Simulation summary

crystal & space group & case & theory & remark & m_e* [m_0] \\
\hline
WAlO4 & C2/m & +3% biaxial strain in the (100) plane & GLLB-SC & doubtful & 3.23 \\
Ca3SnF2 & Cmcm & at 0.5 GPa & HSE06 & doubtful & 0.51 \\
Mg2SiO4 & I-42d & - & r2SCAN & - & 0.41 \\
MgGa2Se2S2 & C2 & on the lattice of MgAl2Se2S2 & MS2 & - & 0.21 \\
C8H6Te2 & P21/c & - & HSE06+D3 & doubtful: the result may have an error that comes from the set-up or the analysis & 2.10 \\
rhombohedral In1 Sc1 Se6 Zn3 & R3 & - & vdW-DF2 & - & 0.20 \\
AlN & F-43m & - & LDA & - & 0.37 \\
Pb4H6Cl10Si4 & P-1 & -1.2% uniaxial strain along [100] & GLLB-SC & - & 1.07 \\
C2Cl4N3P & Cmcm & -3% uniaxial strain along [001], other dimensions held & r2SCAN+rVV10 & doubtful & 3.22 \\
Mg5S4Te & I-4 & - & r2SCAN & - & 0.25 \\
orthorhombic Pb4 S1 Se4 Sr1 & Immm & -3% biaxial strain in the (100) plane & PBEsol & - & 0.21 \\
C10H12N2O8S2 & P-1 & - & r2SCAN+D3(BJ) & doubtful & 5.79 \\
ordered Hf₀.₈Zr₀.₂Se₂ & - & 2D slab & r2SCAN & doubtful: the result may have an error that comes from the set-up or the analysis & 0.38 \\
tetragonal Cd2 Hg1 Mg1 S4 & I4̄2m & -0.8% uniaxial strain along [100] & vdW-DF3-opt2 & - & 0.13 \\
trigonal Al4 As5 In2 P1 & P3m1 & - & PBEsol & - & 0.09 \\
chalcopyrite lithium aluminum telluride & - & - & PBEsol & - & 0.38 \\